amorphous HfO2 with a surface OH density of 6.7 nm⁻², Zn atom (in C2H5Zn; bonded to C, and to 2 O of the surface) of the adsorbed product of the step O-H* + ZnEt2 → O-ZnEt* + C2H6, coverage 0.84 per nm²; r2SCAN ΔSCF on r2SCAN+rVV10 geometries (remark: its lab check passed, but had no case like this; one small patch, and a learned potential made the glass; its calibration, in a metal, may not carry over; the product may have lower forms); binding energy E_b of the zinc 2p3/2 level with respect to the vacuum level of the surface without adsorbates (calibrated to one measured line): 1026.46 eV
molybdenum disulfide, knocked-on molybdenum atom, 2H polytype, bonded to 6 S, 150-atom cell at 0 K, at r2SCAN+rVV10's lattice, kicked about 3° off [10-10], 65° from pointing at a bonded neighbour, on a line that passes 1.4 Å from the Mo atom 2.8 Å ahead, one trajectory after a recoil of 51.4 eV; r2SCAN meta-GGA (remark: not checked against measurements; run without spin, though a magnetic state lies lower); stored energy of the relaxed damage: 9.20 eV
WF6/CH3OH thermal ALD process for W on W(110), doses: 10 Pa for 2 s then 100 Pa for 10 s, with 5 s purges; a mean-field microkinetic model on r2SCAN+rVV10//rev-vdW-DF2 (worse than guessing on published processes) (remark: this model missed its lab check; saturation is unsure, as dense layers rebuild the surface; no growth of W, with solid C favoured; that may be false, as this functional puts deposition too far uphill); net W atom uptake per ALD cycle at 100 °C: 0.00 atoms/nm²; net W atom uptake per ALD cycle at 200 °C: 0.00 atoms/nm²; net W atom uptake per ALD cycle at 300 °C: 0.00 atoms/nm²; net W atom uptake per ALD cycle at 400 °C: 0.00 atoms/nm²
second transition state in the aqueous cleavage of the Si-O bond of Si(OH)-O at a corner of the cube Si8O12, whose other corners bear H (a cluster model of SiO2) by F⁻, 3 further explicit waters, etchant at 1 mol/L, associative path; at this point: Si-O breaks; B3LYP-D4/C-PCM; Si–O(leaving group) distance: 2.359 Å